[rev-vdW-DF2//r2SCAN+rVV10] hydroxylated α-cristobalite SiO2(101) with 4.9 single silanols per nm², reaction O-Hf(NEtMe)3* + H2O2 → O-Hf(NEtMe)2(OOH)* + HNEtMe (co-reactant's ligand exchange; following O-H* + Hf(NEtMe)4 → O-Hf(NEtMe)3* + HNEtMe; the grafted Hf is bonded to one O and one OH of the surface), A = 1.63 nm² per surface cell (remark: r2SCAN+rVV10 missed its lab check on barriers; a barrierless path may exist): Ea (relative to the adsorbed state) = 0.16 eV, ΔETS with reactants at infinite separation as reference = -0.59 eV, reverse activation energy from the adsorbed products = 0.60 eV, overall reaction barrier, maximum energy rise from any state to a subsequent state, including product desorption = 0.62 eV
[HSE06-D3(BJ)//r2SCAN+rVV10 with a CCSD(T) cluster correction] H-covered Si(111), reaction SiHCl(g) + H* → SiH2Cl* (insertion in a surface bond) at a surface Si atom, 1.15 nm² cell (remark: not checked against measurements): forward barrier from the adsorbed state = 0.05 eV, saddle-point energy relative to the reactant asymptote = -0.48 eV, reverse activation barrier Ea,r = 1.96 eV
[RPBE//r2SCAN+rVV10] clean Si(001)-2×1 with its outermost two layers replaced by Ge, reaction SiHCl3(g) → SiHCl2* + Cl* (dissociative adsorption; the two halves go to the two atoms of one dimer) at whichever two nearby dimer atoms give the lowest path (bare Ge and bare Ge), A = 2.36 nm² per surface cell (remark: r2SCAN+rVV10 missed its lab check on barriers): Ea (relative to the adsorbed state) = 0.57 eV, ΔETS with reactants at infinite separation as reference = 0.75 eV, reverse activation barrier Ea(rev) = 1.34 eV, energetic span δE, max(Ej − Ei) with state j after state i = 0.75 eV